First-principles data

MgGeN2 [R-3m, no. 166] | DFT (PBE) (remark: without LO-TO splitting) | ω_max(Γ) 652 cm⁻¹
MoAl2 [P6/mmm, no. 191] | DFT (PBEsol) (remark: without LO-TO splitting) | ω_max(Γ) 419 cm⁻¹
CdSe [P6_3/mmc, no. 194] | PET-OMAD-S (machine-learned potential) (remark: without LO-TO splitting) | ω_max(Γ) 159 cm⁻¹
matlockite-type BaFCl [P4/nmm] | DFT (PBEsol) (remark: without LO-TO splitting) | ω_max(Γ) 284 cm⁻¹
half-Heusler NbCoSb [F-43m] | PET-OMAD-S (machine-learned potential) (remark: without LO-TO splitting) | ω_max(Γ) 223 cm⁻¹
TaNbC2 [P-3m1] | MACE-MPA-0 (machine-learned potential) (remark: without LO-TO splitting) | ω_max(Γ) 585 cm⁻¹
TiNbAlC [P-6m2, no. 187] | SevenNet-l3i5 (machine-learned potential) (remark: without LO-TO splitting) | ω_max(Γ) 545 cm⁻¹
La2O2Te [I4/mmm, no. 139] | DFT (PBEsol) (remark: without LO-TO splitting) | ω_max(Γ) 420 cm⁻¹
half-Heusler NbRuSb [F-43m, no. 216] | DFT (r2SCAN) (remark: without LO-TO splitting) | ω_max(Γ) 230 cm⁻¹
ordered Ga0.75Al0.25As [P-4m2, no. 115] | PET-OMAD-S (machine-learned potential) (remark: without LO-TO splitting) | ω_max(Γ) 368 cm⁻¹
NaMgAs [P4/nmm], -1% biaxial strain in the (001) plane | DFT (PBEsol) (remark: without LO-TO splitting) | ω_max(Γ) 316 cm⁻¹
MoSi2-type Ti2Pd [I4/mmm], -0.75% biaxial strain in the (001) plane | MACE-MPA-0 (machine-learned potential) (remark: without LO-TO splitting) | ω_max(Γ) 324 cm⁻¹
NaInF2 [R-3m, no. 166] | SevenNet-l3i5 (machine-learned potential) (remark: without LO-TO splitting) | ω_max(Γ) 408 cm⁻¹
ordered CdSe0.5Te0.5 [R3m, no. 160] | DFT (PBEsol) (remark: without LO-TO splitting) | ω_max(Γ) 176 cm⁻¹
NbRuRhGa [P4mm] | DFT (PBEsol) (remark: without LO-TO splitting) | ω_max(Γ) 238 cm⁻¹
BeZnSeTe [P3m1, no. 156], -0.75% biaxial strain in the (0001) plane | DFT (PBEsol) (remark: without LO-TO splitting) | ω_max(Γ) 515 cm⁻¹
ordered Cd0.5Zn0.5S [P3m1, no. 156] | DFT (PBEsol) (remark: without LO-TO splitting) | ω_max(Γ) 325 cm⁻¹
CrB-type BaPb [Cmcm] | DFT (PBEsol) (remark: without LO-TO splitting) | ω_max(Γ) 103 cm⁻¹
KAlSi [F-43m, no. 216] | PET-OMat-S (machine-learned potential) (remark: without LO-TO splitting) | ω_max(Γ) 283 cm⁻¹
ZrSiC2 [R3m], at 5 GPa | DFT (PBEsol) (remark: without LO-TO splitting) | ω_max(Γ) 789 cm⁻¹
CdCl2 [R-3m, no. 166] | PBE+D4 (remark: without LO-TO splitting) | ω_max(Γ) 221 cm⁻¹
TiTaVC3 [I4mm, no. 107] | PET-OMat-S (machine-learned potential) (remark: without LO-TO splitting) | ω_max(Γ) 701 cm⁻¹
RhAgCu2 [P4/mmm] | AM05 (remark: without LO-TO splitting) | ω_max(Γ) 258 cm⁻¹
MgCaO2 [R-3m] | DFT (PBEsol) (remark: without LO-TO splitting) | ω_max(Γ) 513 cm⁻¹